* rutile GeO$_2$, clean (110) surface, ordered monolayer of the alcohol C8H18O (R-OH → RO* + H*, R = octyl, H* on a surface anion), grafting density 2.8 molecules/nm², 1 per simulation cell: rev-vdW-DF2 (remark: this kind of calculation missed its lab check; sensitive to the slab's thickness; such tilts were far too large) θ$_{tilt}$ of the chains (vs surface normal) 60 degrees